Computed values

[HSE06 on r²SCAN geometries] extra iridium atom in a low-density model of amorphous SiO2, lowest-energy site per supercell, averaged over supercells (remark: not checked against measurements; the glass is a bond-switching model): transition level above valence band (+2/+1) = 1.94 eV, transition level above valence band (+1/0) = 2.86 eV, transition level above valence band (0/-1) = 5.38 eV
[DD-PBE0 on HSE06 geometries] wurtzite aluminium nitride (space group P6_3mc), Hf substituting for Al next to S substituting for N, charge +1, spin 1/2, about Cs symmetry, nucleus: S with 3 Al at 2.21 Å and 1 Hf at 2.41 Å, part of the defect, 2.41 Å from the atom with the most spin: quadrupole coupling eQVzz/h of ³³S = 1.99 MHz, net spin on the atom (in its Voronoi cell) = 0.079 electrons
[RPBE//rev-vdW-DF2] the reaction CH2CHCHC* → CHCHCHC* + H* on Al/Cu-terminated θ-CuAl2(101) (remark: the surface itself rearranges): activation barrier from the adsorbed reactant = 1.12 eV
[HISS] substitutional N on an O site near the amorphous SiO2/amorphous InGaZnO4 interface, mixed Ga/In coordination (1 Ga, 2 In), 1.3 Å inside a-InGaZnO4 from interface 1 (remark: one site in one model; a metastable level in HSE06; includes a wider rearrangement of the stack; a lower state of another sort isn't counted; not converged with the cell's size; an unsure charge correction; the same calculation in HSE06 missed its lab check): transition level above valence band of amorphous InGaZnO4 (+5/+4) = 2.42 eV
[LAK ΔSCF on r²SCAN geometries] amorphous SiO2 between Mo(110) electrodes with 1.8 more O per nm², O atom (bonded to 1 Si at 1.66 Å and 3 Mo at 2.20 to 2.33 Å; 3.7 Å from the defect's centre; 1.7 Å into the amorphous SiO2 from the electrode's outer plane) at interstitial C (0.3 Å outside the electrode's outer plane) in a stack (remark: atoms' shifts narrowly missed their lab check; one small model of the interface; the stack has a lower, rebuilt form; the shift's zero is unsure by a few tenths of an eV): core-level O 1s binding-energy shift (relative to the mean line 3 to 5.5 Å from the metal in the amorphous SiO2 without the defect) = -0.73 eV
[HSE06 hybrid DFT] monoclinic hafnium(IV) oxide (space group P2_1/c), S substituting for O next to a missing O atom, global-minimum configuration found for each charge state (remark: its two charges lie on unlike sites or axes; not checked against measurements): transition level above valence band (+1/0) = 4.45 eV, pressure coefficient of the transition level's height above the valence band (+1/0) = -3 meV/GPa, pressure coefficient of the transition level's depth below the conduction band (+1/0) = 3 meV/GPa
[DD-PBE0 on HSE06 geometries] θ-aluminum(III) oxide (space group C2/m), Hf substituting for Al next to a missing O atom, charge 0, spin 1/2, on the Al site with 6 O at a mean 1.93 Å and the O site with 3 Al at a mean 1.79 Å, about Cs symmetry, nucleus: O with 2 Al at 1.75 to 1.89 Å and 1 Hf at 2.07 Å, 2.07 Å from the atom with the most spin, mean of 2 alike: isotropic ¹⁷O hyperfine coupling a = -2.52 MHz, axial ¹⁷O hyperfine coupling b (A∥ = a + 2b) = -4.90 MHz, net spin on the atom (in its Voronoi cell) = 0.042 electrons
[r2SCAN meta-GGA] hexagonal Al1 C1 Ti2 (space group P6_3/mmc), Na_i migration: magnetic moment of Na (in the lowest state) = 0.11 μB, relaxation volume (in the lowest state) = 19.1 Å³, shortest Na-Ti distance (in the lowest state) = 2.90 Å, shortest Na-Al distance (in the lowest state) = 3.06 Å
[PBE0-D3(BJ)/SMD//B3LYP-D4 with no outer waters] aqueous conversion of [Ta(C6H4O2)2(OH)(H2O)2] (pentagonal bipyramidal, singlet, ligand bound by 4 phenolic O) to [Ta(C6H4O2)(C6H5O2)(OH)2(H2O)] (octahedral, singlet, ligand bound by 3 phenolic O, protonated at phenolic O), balanced by liquid water; ligand, in any protonation state: catecholate (remark: not checked against measurements): standard Gibbs energy change at 25 °C = -7.4 kJ/mol
[rev-vdW-DF2] solid Sr(C13H23)2(thf) (C13H23 has SMILES C=C(C=C([CH2-])C(C)(C)C)C(C)(C)C), crystalline molecular solid, P-1 symmetry, primitive-cell Z = 4: density = 1.165 g/cm³
[RPBE] dangling bond on a germanium atom with two Ge and one O nearest neighbors, in the vicinity of the Al2O3/Ge(001) interface, 0.9 Å into the Ge from interface 1, the upper (001) face of Ge against Al2O3, total charge 0, reaction: Ge• + HF → Ge-F + H (remark: one path at one site in one model; the released atom ends up bonded, not free; a carrier stays in the bands, so the reacting atoms have another charge; not checked against measurements): forward barrier = 0.97 eV
[r²SCAN+rVV10] w-AlN(0001) capacitor (Pt(111) electrodes, shorted, V = 0), 8 cation planes thick, fcc Pt strained to fit the film, abrupt single-domain model, with 1/3 N removed and 1/3 O added for each outermost cation at its top interface, polarized toward the top interface, at the interface that the polarization points toward (remark: not checked against measurements; an electrode reconstructed): greatest height of the film's O beyond its outermost cations = -0.80 Å